Computed values

formula	functional	cell volume per atom [Å³/atom]
beta-YF3-type lutetium(III) fluoride	r2SCAN+rVV10	11